First-principles data

amorphous InZnO_x (In/Zn = 5/1), In atom (bonded to 5 O; 3.43 Å from the defect) at an O vacancy holding one H (charge -1; as H on metal; the missing O was bonded to 3 In; nearest metals In at 1.8 Å, In at 2.1 Å, In at 2.4 Å, In at 3.4 Å and In at 3.6 Å) by LAK on r2SCAN geometries (remark: such values missed their lab check, which had only other elements; a learned potential made the glass; it may ionize in a larger cell; metals trap two of the electrons, and in HSE06 such forms are almost never as stable as charge +1) => quadrupole coupling C_Q of ¹¹⁵In 226 MHz
amorphous In2O3, In atom (bonded to 6 O at 2.12 to 2.42 Å), defect-free, quenched sample 6 by r2SCAN with semicore states (remark: such values missed their lab check, which had only other elements; a learned potential made the glass) => quadrupole coupling C_Q of ¹¹⁵In 164 MHz
amorphous InZnO_x (In/Zn = 1/1), In atom (with a share of the trapped electrons; neighbours O at 2.10, 2.16, 2.24 and 2.61 Å; H at 2.42 Å; nearest metal Zn at 2.63 Å; 1.6 Å from the defect) at an O vacancy with one H 2.0 Å away (charge -1; as H on metal; the missing O was bonded to 1 In and 3 Zn; the metals nearest to the vacant site are In at 1.6 Å, Zn at 1.9 Å, Zn at 2.1 Å, Zn at 2.6 Å and Zn at 3.3 Å) by LAK on r2SCAN geometries (remark: such values missed their lab check, which had only other elements; a learned potential made the glass; it may ionize in a larger cell; metals trap two of the electrons, and in HSE06 such forms are almost never as stable as charge +1) => quadrupole coupling C_Q of ¹¹⁵In -340 MHz, field-gradient asymmetry η 0.56
amorphous indium gallium zinc oxide with an atomic ratio of In:Ga:Zn = 5:1:6, In atom (bonded to 6 O; 3.28 Å from the defect) at an O vacancy with one H 2.7 Å away (charge -1; as H on metal; the missing O was bonded to 1 In, 1 Ga and 1 Zn; the metals nearest to the vacant site are Ga at 1.6 Å, Zn at 1.7 Å, In at 2.3 Å, Zn at 3.2 Å and Zn at 3.7 Å) by HSE06 on r2SCAN geometries (remark: such values missed their lab check, which had only other elements; a learned potential made the glass; it may ionize in a larger cell; metals trap two of the electrons, and in HSE06 such forms are almost never as stable as charge +1) => quadrupole coupling C_Q of ¹¹⁵In 186 MHz
amorphous InGaO_x (In/Ga = 1/2), In atom (bonded to 5 O; to 6 O without the defect; 2.34 Å from the defect) at an O vacancy (charge 0; the missing O was bonded to 2 In and 1 Ga; nearest metals Ga at 1.5 Å, In at 1.8 Å, In at 2.3 Å, Ga at 3.4 Å and Ga at 3.4 Å) by r2SCAN (remark: such values missed their lab check, which had only other elements; a learned potential made the glass) => quadrupole coupling C_Q of ¹¹⁵In 349 MHz, field-gradient asymmetry η 0.84
amorphous InZnO_x (In/Zn = 1/3), In atom (bonded to 6 O; to 5 O without the defect; 2.75 Å from the defect) at interstitial H (charge -1; as a hydroxyl; nearest metals Zn at 2.4 Å, Zn at 2.7 Å, Zn at 2.7 Å, In at 2.8 Å and In at 2.9 Å) by LAK on r2SCAN geometries (remark: such values missed their lab check, which had only other elements; a learned potential made the glass; it may ionize in a larger cell; metals trap two of the electrons, and in HSE06 such forms are almost never as stable as charge +1; includes a lasting rearrangement of the glass) => quadrupole coupling C_Q of ¹¹⁵In 95 MHz
amorphous indium gallium zinc oxide with an atomic ratio of In:Ga:Zn = 3:2:1, In atom (bonded to 6 O; 3.69 Å from the defect) at an O vacancy holding one H (charge +1; as H on metal; the missing O was bonded to 1 In, 2 Ga and 1 Zn; nearest metals Ga at 1.9 Å, In at 2.4 Å, Zn at 2.5 Å, Ga at 2.6 Å and Ga at 3.5 Å) by LAK on r2SCAN geometries (remark: such values missed their lab check, which had only other elements; a learned potential made the glass) => quadrupole coupling C_Q of ¹¹⁵In -100 MHz
amorphous InZnO_x (In/Zn = 1/2), In atom (bonded to 6 O; 3.42 Å from the defect) at interstitial H (charge +1; as a hydroxyl; nearest metals Zn at 2.3 Å, In at 2.5 Å, In at 2.6 Å, In at 2.8 Å and In at 2.9 Å) by r2SCAN (remark: such values missed their lab check, which had only other elements; a learned potential made the glass) => quadrupole coupling C_Q of ¹¹⁵In -142 MHz, field-gradient asymmetry η 0.55
amorphous indium gallium zinc oxide with an atomic ratio of In:Ga:Zn = 1:1:2, In atom (bonded to 6 O; 2.63 Å from the defect) at interstitial H (charge -1; as a hydroxyl; nearest metals Zn at 2.4 Å, In at 2.6 Å, In at 2.7 Å, Ga at 2.9 Å and Zn at 2.9 Å) by LAK on r2SCAN geometries (remark: such values missed their lab check, which had only other elements; a learned potential made the glass; it may ionize in a larger cell; metals trap two of the electrons, and in HSE06 such forms are almost never as stable as charge +1; includes a lasting rearrangement of the glass; the sign means little, as η is near 1) => quadrupole coupling C_Q of ¹¹⁵In -253 MHz
amorphous InZnO_x (In/Zn = 2/1), In atom (bonded to 6 O at 2.06 to 2.33 Å) (the lower in coupling of 2 such), defect-free, melt-quenched sample 6 by r2SCAN with semicore states (remark: such values missed their lab check, which had only other elements; a learned potential made the glass) => quadrupole coupling C_Q of ¹¹⁵In -249 MHz
amorphous indium gallium zinc oxide with an atomic ratio of In:Ga:Zn = 2:1:2, In atom (bonded to 5 O; 2.92 Å from the defect) at interstitial H (charge -1; as a hydroxyl; nearest metals Zn at 2.4 Å, Zn at 2.5 Å, In at 2.7 Å, In at 2.9 Å and In at 3.0 Å) by r2SCAN (remark: such values missed their lab check, which had only other elements; a learned potential made the glass; it may ionize in a larger cell; metals trap two of the electrons, and in HSE06 such forms are almost never as stable as charge +1; includes a lasting rearrangement of the glass) => quadrupole coupling C_Q of ¹¹⁵In 283 MHz, field-gradient asymmetry η 0.72
amorphous InGaO_x (In/Ga = 3/1), In atom (bonded to 5 O; 3.67 Å from the defect) at an O vacancy holding two H (charge +2; as one H on metal and a hydroxyl; the missing O was bonded to 4 In; nearest metals In at 2.2 Å, In at 2.2 Å, In at 2.2 Å, In at 2.7 Å and In at 3.8 Å) by LAK on r2SCAN geometries (remark: such values missed their lab check, which had only other elements; a learned potential made the glass) => quadrupole coupling C_Q of ¹¹⁵In 228 MHz
amorphous indium gallium zinc oxide with an atomic ratio of In:Ga:Zn = 10:1:1, In atom (bonded to 5 O; 3.09 Å from the defect) at an O vacancy holding one H (charge -1; as H on metal; the missing O was bonded to 2 In and 1 Ga; nearest metals In at 1.6 Å, In at 2.1 Å, Ga at 2.4 Å, Zn at 3.6 Å and In at 3.9 Å) by LAK on r2SCAN geometries (remark: such values missed their lab check, which had only other elements; a learned potential made the glass; it may ionize in a larger cell; metals trap two of the electrons, and in HSE06 such forms are almost never as stable as charge +1) => quadrupole coupling C_Q of ¹¹⁵In -261 MHz
amorphous indium gallium zinc oxide with an atomic ratio of In:Ga:Zn = 2:1:3, In atom (bonded to 5 O; 3.01 Å from the defect) at interstitial H (charge -1; as H on metal; nearest metals In at 1.9 Å, In at 2.0 Å, In at 3.0 Å, Zn at 3.5 Å and Zn at 3.6 Å) by HSE06 on r2SCAN geometries (remark: such values missed their lab check, which had only other elements; a learned potential made the glass; usually not the lowest form at this charge; includes a lasting rearrangement of the glass; the sign means little, as η is near 1) => quadrupole coupling C_Q of ¹¹⁵In -210 MHz
amorphous In-Ga-Zn oxide (In:Ga:Zn = 3:1:1), In atom (bonded to 5 O at 2.00 to 2.23 Å), defect-free, quenched sample 6 by r2SCAN with semicore states (remark: such values missed their lab check, which had only other elements; a learned potential made the glass) => quadrupole coupling C_Q of ¹¹⁵In -286 MHz
amorphous In-Ga oxide (In:Ga = 1:1), In atom (bonded to 6 O; 3.64 Å from the defect) at an O vacancy with one H 3.4 Å away (charge -1; as H on metal; the missing O was bonded to 3 In and 1 Ga; the metals nearest to the vacant site are In at 1.5 Å, In at 2.0 Å, Ga at 2.2 Å, In at 3.3 Å and Ga at 3.6 Å) by r2SCAN (remark: such values missed their lab check, which had only other elements; a learned potential made the glass; metals trap two of the electrons, and in HSE06 such forms are almost never as stable as charge +1) => quadrupole coupling C_Q of ¹¹⁵In -71 MHz, field-gradient asymmetry η 0.70
amorphous indium gallium zinc oxide with an atomic ratio of In:Ga:Zn = 5:1:3, In atom (neighbours O at 2.14, 2.14, 2.14, 2.26, 2.33 and 2.45 Å; nearest metal Zn at 3.06 Å; 2.08 Å from the defect) at an O vacancy (charge +2; the missing O was bonded to 2 In and 2 Zn; nearest metals In at 2.1 Å, Zn at 2.4 Å, In at 2.5 Å, Zn at 2.7 Å and Zn at 2.9 Å) by HSE06 on r2SCAN geometries (remark: such values missed their lab check, which had only other elements; a learned potential made the glass; includes a lasting rearrangement of the glass) => quadrupole coupling C_Q of ¹¹⁵In -236 MHz, field-gradient asymmetry η 0.61
amorphous InGaO_x (In/Ga = 2/1), In atom (bonded to 6 O at 2.07 to 2.47 Å), defect-free, melt-quenched sample 7 by r2SCAN with semicore states (remark: such values missed their lab check, which had only other elements; a learned potential made the glass; the sign means little, as η is near 1) => quadrupole coupling C_Q of ¹¹⁵In 266 MHz
amorphous indium gallium zinc oxide with an atomic ratio of In:Ga:Zn = 2:3:1, In atom (bonded to 5 O; 2.66 Å from the defect) at interstitial H (charge +1; as a hydroxyl; nearest metals Ga at 2.5 Å, In at 2.7 Å, In at 2.9 Å, Zn at 3.1 Å and Ga at 3.1 Å) by LAK on r2SCAN geometries (remark: such values missed their lab check, which had only other elements; a learned potential made the glass; the sign means little, as η is near 1) => quadrupole coupling C_Q of ¹¹⁵In -170 MHz
amorphous InGaO_x (In/Ga = 1/5), In atom (bonded to 6 O; 3.76 Å from the defect) at an O vacancy (charge +2; the missing O was bonded to 1 In and 2 Ga; nearest metals Ga at 2.1 Å, In at 2.3 Å, Ga at 3.1 Å, Ga at 3.5 Å and In at 3.6 Å) by r2SCAN (remark: such values missed their lab check, which had only other elements; a learned potential made the glass) => quadrupole coupling C_Q of ¹¹⁵In 371 MHz, field-gradient asymmetry η 0.28
amorphous In-Ga-Zn oxide (In:Ga:Zn = 3:1:2), In atom (bonded to 6 O; 3.50 Å from the defect) at interstitial H (charge -1; as a hydroxyl; nearest metals Ga at 2.4 Å, Ga at 2.5 Å, In at 2.6 Å, In at 2.7 Å and Zn at 3.2 Å) by HSE06 on r2SCAN geometries (remark: such values missed their lab check, which had only other elements; a learned potential made the glass; it may ionize in a larger cell; metals trap two of the electrons, and in HSE06 such forms are almost never as stable as charge +1) => quadrupole coupling C_Q of ¹¹⁵In -302 MHz
amorphous indium gallium zinc oxide with an atomic ratio of In:Ga:Zn = 4:1:1, In atom (neighbours O at 2.10, 2.14, 2.32, 2.33 and 2.44 Å; H at 1.85 Å; nearest metal In at 3.15 Å; 1.85 Å from the defect) at an O vacancy holding one H (charge +1; as H on metal; the missing O was bonded to 3 In; nearest metals In at 2.1 Å, In at 2.3 Å, In at 2.5 Å, In at 3.1 Å and In at 3.2 Å) by r2SCAN (remark: such values missed their lab check, which had only other elements; a learned potential made the glass; the sign means little, as η is near 1) => quadrupole coupling C_Q of ¹¹⁵In -260 MHz, field-gradient asymmetry η 0.95
amorphous indium gallium zinc oxide with an atomic ratio of In:Ga:Zn = 1:4:1, In atom (bonded to 6 O; 3.97 Å from the defect) at an O vacancy (charge 0; the missing O was bonded to 3 Ga; nearest metals Ga at 1.2 Å, Ga at 1.7 Å, Ga at 3.0 Å, Zn at 3.1 Å and Ga at 3.5 Å) by r2SCAN (remark: such values missed their lab check, which had only other elements; a learned potential made the glass) => quadrupole coupling C_Q of ¹¹⁵In -163 MHz, field-gradient asymmetry η 0.40
amorphous indium gallium zinc oxide with an atomic ratio of In:Ga:Zn = 1:3:6, In atom (neighbours O at 2.12, 2.14, 2.18 and 2.20 Å; H at 1.84 Å; nearest metal Zn at 3.24 Å; 1.84 Å from the defect) at an O vacancy holding two H (charge 0; as two H on metals; the missing O was bonded to 3 In and 1 Zn; nearest metals Zn at 2.3 Å, In at 2.3 Å, In at 2.4 Å, In at 2.5 Å and In at 3.0 Å) by LAK on r2SCAN geometries (remark: such values missed their lab check, which had only other elements; a learned potential made the glass) => quadrupole coupling C_Q of ¹¹⁵In -201 MHz, field-gradient asymmetry η 0.69
InGaZnO₄ quenched into the amorphous state at 270 K ps⁻¹, In atom (bonded to 6 O; 3.58 Å from the defect) at an O vacancy with one H 3.0 Å away (charge -1; as H on metal; the missing O was bonded to 1 In, 1 Ga and 1 Zn; the metals nearest to the vacant site are Zn at 1.6 Å, In at 2.0 Å, Ga at 2.5 Å, Zn at 3.1 Å and Zn at 3.5 Å) by r2SCAN (remark: such values missed their lab check, which had only other elements; a learned potential made the glass; it may ionize in a larger cell; metals trap two of the electrons, and in HSE06 such forms are almost never as stable as charge +1; includes a lasting rearrangement of the glass) => quadrupole coupling C_Q of ¹¹⁵In 314 MHz, field-gradient asymmetry η 0.35